DFT results

crystal  case  theory  remark  solute contribution to the specific grain boundary resistance [fΩ m²]  specific resistance [fΩ m²]  mean electron reflectivity [%]  areal Landauer conductance [×10¹⁵ S/m²]
B at the Σ9 (221)[1-10] symmetric tilt grain boundary in bcc Mo  interstitial, 1.12 solute atoms per nm²  LAK + Landauer transport  the same calculation in r2SCAN missed its lab check on pure metals' clean boundaries; may not be converged  0.091  1.03  54.4  0.5253